Task: estimate the r²SCAN+SOC result for a neutral interstitial carbon atom (C$_\text{i}$) in Ti-Sn compound Ti$_8$Sn (I4/mmm, tetragonal) (Sn-rich limit, 27-atom supercell) (remark: doubtful: it includes the strain energy of another functional's geometry).
Answer: formation energy -2.1 eV

Q: What does optB88-vdW give for a neutral vacancy on the selenium sublattice (V$_\text{Se}$) (site 3 of 4) in Sn$_4$HfS$_6$Se$_4$ (P3m1, trigonal) (45-atom cell, μ$_i$ = μ$_i$(pure element)) (remark: doubtful: it includes the strain energy of another functional's geometry)?
A: The formation energy is 0.9 eV.